With HSE12, we obtain for YbAsO4 [I41/amd] (remark: 4f levels left out) a calculated band gap of 6.55 eV.

With GW (G0W0 from r²SCAN), we obtain for tetragonal calcium titanium oxide a calculated band gap of 3.96 eV. Measurements on CaTiO3 (Pnma) find a band gap of 3.62 eV.